DFT results

Bi2 Ga1 In1 in P3m1 by MACE-MPA-0 (machine-learned potential) => G_Hill 11.58 GPa, Young's modulus (Voigt–Reuss–Hill average) 31.20 GPa, stiffness matrix element C11 48.46 GPa, stiffness matrix element C12 27.38 GPa, stiffness matrix element C13 23.59 GPa, stiffness matrix element C33 60.73 GPa
Co2 Fe1 Ni3 in P4mm by MACE-MPA-0 (machine-learned potential) => G_Hill 91.75 GPa, Young's modulus (Voigt–Reuss–Hill average) 238.0 GPa, stiffness matrix element C11 347.5 GPa, stiffness matrix element C12 83.22 GPa, stiffness matrix element C13 155.0 GPa, stiffness matrix element C33 275.9 GPa